Calculated properties

1. Co$_{2}$HfSi$_{2}$ [I4/mmm], r2SCAN structure: HSE06 mean Fermi velocity 6.82 ×10⁵ m/s